First-principles data

r2SCAN+rVV10 predicts that LaPtTe in C2/m, monoclinic has an electrons per atom (filled shells, La 5d) of 2.0, a band centre from the Fermi level (filled shells, La 5d) of -3.30 eV, an electrons per atom (filled shells, La 4f) of 0.2, a band centre from the Fermi level (filled shells, La 4f) of -2.29 eV, an electrons per atom (filled shells, Pt 5d) of 9.0 and a band centre from the Fermi level (filled shells, Pt 5d) of -3.27 eV. r2SCAN+U predicts that CrO6SbTi in P42nm, tetragonal has an electron mass (in the ab plane) of 5.1 m_e and an electron mass (along c) of 2.0 m_e. r2SCAN+U predicts that CrO7RbV2 in P2/c, monoclinic has an electron mass (along b) of 4.4 m_e and an electron mass (along c) of 5.6 m_e. r2SCAN+rVV10 gives La7SbAs5 in Cmcm a band centre from the Fermi level (filled shells, Sb 5p) of -2.48 eV, an electrons per atom (filled shells, As 4s) of 1.5, a band centre from the Fermi level (filled shells, As 4s) of -10.36 eV, an electrons per atom (filled shells, As 4p) of 3.7 and a band centre from the Fermi level (filled shells, As 4p) of -2.43 eV. DFT-r2SCAN gives CuIn2LaNi in P4/nmm, tetragonal a wavelength (dip in reflectance) of 390 nm and a reflectance (dip in reflectance) of 35 %. DFT-HSE06 predicts that Ag3F12Na4Rb in Im-3, cubic has a sizes of the largest moments within atomic spheres (Ag) of 0.41 μB. DFT-r2SCAN gives Ca3CuGa3Sn2 in P-62m, hexagonal a field gradient Vzz (Ca) of -1.19 ×10²¹ V/m², a field gradient's asymmetry (Ca) of 0.57, a quadrupole coupling size (Ca) of 1.17 MHz, a highest NQR line (Ca) of 0.243 MHz, a field gradient Vzz (Cu) of 0.06 ×10²¹ V/m² and a field gradient's asymmetry (Cu) of 0.00. r2SCAN+rVV10 gives C20H20CdN2O8 in P-1, triclinic a gap slope with pressure of -7.9 meV/GPa, a computed gap slope with log volume of 0.14 eV, a computed least direct gap slope with log volume of 0.18 eV and a hydrostatic bulk modulus of 18.1 GPa. DFT-r2SCAN predicts that Ba2F8Rh in C2/m, monoclinic has an energy above hull of 52 meV/atom, a cohesive energy of 4.60 eV/atom and a density of 4.46 g/cm³. DFT-r2SCAN predicts that Cu2HfSSe2 in C2/m, monoclinic has an energy above hull of 5 meV/atom, a cohesive energy of 4.61 eV/atom, a density of 6.79 g/cm³ and a formation energy with spin-orbit coupling of -0.912 eV/atom. r2SCAN+rVV10 predicts that HfLaSe3 in C2/m, monoclinic has an energy of formation of -1.85 eV/atom. DFT-r2SCAN predicts that NPdTi6 in P-1, triclinic has an interband ε2 (0.5 eV) of 66, an interband ε2 (0.75 eV) of 50, an interband ε2 (1 eV) of 44, an interband ε2 (1.25 eV) of 37, an interband ε2 (1.5 eV) of 30 and an interband ε2 (2 eV) of 22.